Computed values

Sc3As2S [Immm], at 20 GPa by r²SCAN+D3(BJ) -> calculated bandgap energy 0.00 eV
TiAgAu [I4mm] by MN15-L -> density of states within about 0.2 eV of the Fermi energy 0.466 states/eV per atom, mean Fermi velocity ⟨vF⟩ 3.689 10⁵ m/s, spin polarization ratio near the Fermi energy 35.84 %, maximum local spin moment 0.574 Bohr magnetons